Calculated properties

[rev-vdW-DF2] Si-terminated TaSi2(10-12) with subsurface interstitial B, B areal density 1.0 nm⁻², energetically preferred site in the top 2.15 Å of the solid: B local vibrational mode (LVM) frequency, lowest of three, host frozen = 378 cm-1, median of the three boron vibration frequencies in the rigid-lattice approximation = 520 cm-1, B vibrational frequency (highest of three modes, frozen lattice) = 592 cm-1
[rev-vdW-DF2] transition state for diffusion of B into the Si-terminated tetragonal MoSi2(112) surface, B coverage 1.2 atoms/nm², between the most stable surface site and the most stable subsurface site up to 2.15 Å deep: B vibrational frequency (lower of two transverse modes, frozen lattice) = 497 cm-1, higher of the two B vibrational frequencies perpendicular to the path (host atoms fixed) = 581 cm-1
[rev-vdW-DF2] interstitial B atom in the subsurface layers of the Al/Ni-terminated NiAl(110) slab, B areal density 1.4 nm⁻², energetically preferred site in the top 2.15 Å of the solid: B local vibrational mode (LVM) frequency, lowest of three, host frozen = 479 cm-1, median of the three boron vibration frequencies in the rigid-lattice approximation = 530 cm-1, B vibrational frequency (highest of three modes, frozen lattice) = 595 cm-1
[rev-vdW-DF2] boron interstitial in the subsurface region of Ru(0001), B areal density 1.7 nm⁻², energetically preferred site in the top 2.15 Å of the solid: B local vibrational mode (LVM) frequency, lowest of three, host frozen = 382 cm-1, median of the three boron vibration frequencies in the rigid-lattice approximation = 466 cm-1, B vibrational frequency (highest of three modes, frozen lattice) = 696 cm-1
[rev-vdW-DF2] B adsorbed on Mo(110), 1.8 boron atoms per square nanometre, energetically most favourable site: B local vibrational mode (LVM) frequency, lowest of three, host frozen = 233 cm-1, median of the three boron vibration frequencies in the rigid-lattice approximation = 534 cm-1, B vibrational frequency (highest of three modes, frozen lattice) = 551 cm-1
[rev-vdW-DF2] atomic B on the Al-terminated Al3Ta(110) surface, 1.4 B atoms/nm², most stable site: B local vibrational mode (LVM) frequency, lowest of three, host frozen = 357 cm-1, median of the three boron vibration frequencies in the rigid-lattice approximation = 486 cm-1, B vibrational frequency (highest of three modes, frozen lattice) = 493 cm-1